| Crystal | Space group | System | Functional | Remark | Result |
|---|---|---|---|---|---|
| Hg$_{2}$Zn$_{3}$S$_{2}$Te$_{3}$ | R3m, No. 160 | ε$_{biax}$ = +1% in the (10$\bar{1}$0) plane, all other strains zero | Stillinger-Weber (force field) | - | lowest optical phonon at the zone centre (negative if imaginary) 29.58 cm⁻¹ |
| Mo2GaC MAX phase | P63/mmc | +1% uniaxial strain along [1-100] | DFT (PBEsol) | - | lowest optical phonon at the zone centre (negative if imaginary) 81.20 cm⁻¹ |
| SnSb$_{2}$Te$_{4}$ | R$\bar{3}$m, No. 166 | under biaxial strain of -2.4% in the (0001) plane | rVV10 | - | lowest optical phonon at the zone centre (negative if imaginary) 32.99 cm⁻¹ |
| Li$_{3}$AgCl$_{4}$ | I$\bar{4}$2m, No. 121 | - | HSE06 hybrid DFT | - | lowest optical phonon at the zone centre (negative if imaginary) 59.29 cm⁻¹ |
| CuNb$_{2}$Sb$_{3}$ | P$\bar{4}$m2, No. 115 | under uniaxial strain of -1.5% in the [001] direction | HSE06 hybrid DFT | - | lowest optical phonon at the zone centre (negative if imaginary) 94.20 cm⁻¹ |
| Ta3Pt4Cu | Pmmm | - | HSE06 hybrid DFT | - | lowest optical phonon at the zone centre (negative if imaginary) 47.52 cm⁻¹ |
| MgNi2AuN | P4/mmm | - | HSE06 hybrid DFT | - | lowest optical phonon at the zone centre (negative if imaginary) 55.14 cm⁻¹ |
| silver indium ditelluride (AgInTe$_{2}$) | I$\bar{4}$2m, No. 121 | under biaxial strain of -1% in the (110) plane | DFT (PBEsol) | - | lowest optical phonon at the zone centre (negative if imaginary) 22.77 cm⁻¹ |
| boron(III) chloride (BCl$_{3}$) | P6$_{3}$/m, No. 176 | pressurized to 3 GPa | PBEsol+D3(BJ) | - | lowest optical phonon at the zone centre (negative if imaginary) 70.42 cm⁻¹ |
| Pb$_{2}$CuO$_{2}$F$_{2}$ | I4/mmm, No. 139 | using the Ba$_{2}$CuO$_{2}$F$_{2}$ cell parameters | r2SCAN meta-GGA | - | lowest optical phonon at the zone centre (negative if imaginary) -97.22 cm⁻¹ |
| BaAg2SiS2Te2 | C2 | - | SevenNet-l3i5 (machine-learned potential) | - | lowest optical phonon at the zone centre (negative if imaginary) -26.81 cm⁻¹ |
| TaW2Mo | Immm | at 4 GPa | HSE06 hybrid DFT | - | lowest optical phonon at the zone centre (negative if imaginary) 161.3 cm⁻¹ |
| Fe2Pd3Cu | P4/mmm | - | HSE06 hybrid DFT | doubtful: the run may have ended in a false, metastable or unconverged electronic or spin state | lowest optical phonon at the zone centre (negative if imaginary) -217.5 cm⁻¹ |
| HgZn$_{5}$Te$_{6}$ | P3m1, No. 156 | - | r2SCAN meta-GGA | - | lowest optical phonon at the zone centre (negative if imaginary) 19.33 cm⁻¹; mean lattice thermal conductivity at 300 K 2.865 W/(m K); lattice thermal conductivity across the c axis at 300 K 3.586 W/(m K); mean lattice thermal conductivity at 300 K with a single isotope of each element 2.947 W/(m K) |
| ZrAgGa$_{2}$ | P4/mmm, No. 123 | - | MACE-MPA-0 (machine-learned potential) | - | lowest optical phonon at the zone centre (negative if imaginary) 91.68 cm⁻¹ |
| Sc6Lu2InS3 | C2/m | - | DFT (PBEsol) | - | lowest optical phonon at the zone centre (negative if imaginary) 55.46 cm⁻¹ |